formula; symmetry; system; theory; remark; result; experiment
trigonal MgMoTe₂Cl₂; No. 156; -; rev-vdW-DF2; -; magnetic moment per atom 0.0 μB/atom; -
monoclinic KPt₅(CN)₁₁; No. 5; -; r2SCAN; -; volume per atom 19 Å³ per atom; -
hexagonal SrAgAs; No. 194; element: Ag; PET-OMAD, harmonic (on a structure that the potential relaxed and DFT didn't); -; "lowest zone-center optical phonon frequency (MLIP, imaginary shown as negative) 52 cm-1; maximum phonon frequency at Γ from a machine-learned interatomic potential (no NAC) 185 cm-1; lowest phonon frequency at cell-doubling wavevectors from a machine-learning potential (negative if imaginary) 41 cm-1; wavenumber of the largest imaginary mode from a machine-learned force field (written as negative, 0 if absent) 0 cm-1; upper limit of the phonon spectrum predicted by an ML potential 210 cm-1; average phonon frequency from a machine-learning interatomic potential 114 cm-1"; -
tetragonal Cs₂AgPdCl₅; No. 123; -; HSE06; -; theoretical direct gap E_g^dir 2.35 eV; -
Ba4PtSe3; R-3m; -; r²SCAN+rVV10; -; "minimum optical vibrational frequency 44 cm-1; wavenumber of the highest vibrational mode at the Brillouin zone center with TO–LO splitting 176 cm-1"; -
tetragonal PbCrO₄; No. 141; -; HSE06; -; theoretical direct gap E_g^dir 2.68 eV; PbCrO4 (P21/c): band gap = 2.3 eV
tetragonal Be₈P₂Se₅; No. 137; -; r²SCAN+rVV10 with independent particles and HSE06's gap, where absorption reaches 1 per μm; 1.08 eV above the gap; absorption onset (α = 1 μm⁻¹) 2.80 eV; -
cubic Rb₂SnBr₆; -; -; r²SCAN+rVV10; -; volume per atom 33 Å³ per atom; -
monoclinic CsBiPtO₃; No. 12; -; r2SCAN; -; E_form -1.0 eV per atom; -
cubic Cu₄H; No. 221; -; r2SCAN; -; volume per atom 10 Å³ per atom; -
perovskite SrPdH₃; -; no spin; r2SCAN; -; E_form -0.6 eV per atom; -
orthorhombic TiGeO₄; No. 65; -; G₀W₀@r²SCAN; -; "smallest direct quasiparticle gap from G0W0 on top of r2SCAN 3.19 eV; E_g,dir − E_g (G0W0 on r2SCAN) 0.00 eV"; -